Simulation summary

SnHfSr3O7 (I4mm) was studied in DFT-HSE06, where its computed direct band gap equals 5.090 eV.
CuLu2N3 (Immm) was studied in DFT-PBEsol, where its average DOS within approximately ±0.2 eV of the Fermi level equals 0.452 states/eV per atom.
SnPb4Se2Te3 (R3m) was studied in rSCAN (remark: doubtful: it includes the strain energy of another functional's geometry), where its heat of formation equals -0.5 eV atom⁻¹.
C18H16N2O4 (P-1) ((100) plane strained biaxially by -1%) was studied in DFT-r2SCAN (remark: doubtful), where its directionally averaged hole effective mass (harmonic mean) equals 4.740 m_0.
zirconium trisulfide (P2_1/m) (-0.75% uniaxial deformation along [001]) was studied in HSE06+D3, where its computed bandgap equals 2.0 eV. Experiment gives unstrained ZrS3 (monoclinic, P21/m) an optical gap of 2.17 eV (single crystal, optical transmission).
CaSrO2 (P-3m1) (P-3m1-type order, 12% pairs of dissimilar atoms) was studied in rigid-ion Morse (force field), where its atomic volume equals 15 Å³/atom.
Within PET-OMat-S (machine-learned potential), AlGa5Sb4As2 (Cm) is found to have a Debye characteristic temperature from elastic data of 269.4 K.
CdAg2Br2I2 (P1) was studied in GFN1-xTB (tight binding), where its directionally averaged hole effective mass (harmonic mean) equals 0.929 m_0, its G_Hill equals 5.10 GPa, its polycrystalline Young's modulus (Hill) equals 13.45 GPa, its ν_VRH equals 0.319 and its longitudinal sound speed in the polycrystalline material equals 1.955 km s⁻¹.